Simulation summary

optPBE-vdW run on Cs6OTeS (space group P3m1) (remark: doubtful: the cell and its end members may not have kept one structure) finished: energy of mixing ΔE_mix (reference states: Cs6OTe2 and Cs6OS2, both in space group P-3m1) = 11.86 meV atom⁻¹